Simulation summary

formula & case & functional & remark & band composition (share of the assigned motion) [%] \\
\hline
SiO2(101) (α-cristobalite, 4.9 single silanols/nm²) & band of the bend of OH bonded to Si (mixed with the Si-O stretch of OH bonded to Si; motion of the slab's own bonds; 5 modes per cell) at the reacting site after the step Sn-O-H* + HfCl4 → Sn-O-HfCl3* + HCl (earlier: SnCl4 binds at O-H and loses Cl as HCl, then H2O replaces the grafted group's Cl with OH, releasing HCl (three times)), 1.6 nm² cell & r²SCAN+rVV10 & the product may have lower forms & 51 \\
bare (0001)-oriented Ru & band of the rock of CH3 bonded to Si (mixed with the rock of CH3 bonded to Ru and Si; the higher in wavenumber of 2 such; one mode per cell) at the reacting site before the step SiMe3* → SiMe2* + Me* (earlier: SiMe3(NMe2) dissociates at its bond to NMe2), 1.0 nm² cell & r²SCAN+rVV10 & - & 63 \\